With HSE06 ΔSCF on r²SCAN geometries, we obtain for the titanium-chlorine pair (Ti$_{Si}$–Cl$_{C}$) in 4H-SiC [P6$_3$mc] (4H polytype, charge +3, on the C site with 4 Si at 1.89 Å and the Si site with 4 C at 1.88 to 1.89 Å, atom: Ti with 4 C at 1.96 to 2.18 Å, 1 Cl at 2.53 Å and 3 Si at 2.59 Å, part of the defect) (remark: such values missed their lab check, which had only other elements) a Ti 2p BE shift referenced to the titanium-on-silicon defect with charge 0 of 1.05 eV. Calculations on the band of the symmetric Mo-C stretch of CH3 bonded to three Mo (mixed with the rock of CH3 bonded to three Mo; one mode per cell) at the reacting site after the step GaMe3 → GaMe2* + Me* on Mo(110) (clean) (cell area 1.1 nm²) with r²SCAN+rVV10 (remark: the product may have lower forms) yield an average bond length for the stretching mode of 2.360 Å, a Cartesian IFC between the bonded atoms in the bond direction of 3.4 eV/Å² and a share of the assigned vibration in the band of 77 %. Calculations on the strontium-hafnium pair (Sr$_{La}$–Hf$_{La}$) in hexagonal La$_2$O$_3$ [P$\bar{3}$m1] (charge +1, spin 1/2, about C1 symmetry, nucleus: La with 8 O at 2.34 to 2.86 Å, 2.81 Å from the atom with the most spin) with PBEsol on HSE06 geometries (remark: a lower, rearranged state exists; the isotropic part lacks core polarization) yield an isotropic part of the ¹³⁹La hyperfine tensor of -11.9 MHz and an axial component T of the ¹³⁹La A-tensor (A∥ = a$_{iso}$ + 2T) of -0.90 MHz. With rev-vdW-DF2, we obtain for Ta(NH3)Cp(CO)3 adsorbed on N-terminated ε-TaN(10-11) (remark: some starts fell apart, so it may be short-lived) a nearest-neighbour Ta_ads–N_surf distance of 2.11 Å, a shortest adsorbate-surface Ta-Ta bond length of 2.82 Å, a nearest-neighbour C_ads–Ta_surf distance of 2.10 Å, a nearest-neighbour C_ads–N_surf distance of 1.43 Å, a nearest-neighbour O_ads–Ta_surf distance of 2.10 Å and a maximum C–C bond distance in the adsorbate of 1.59 Å.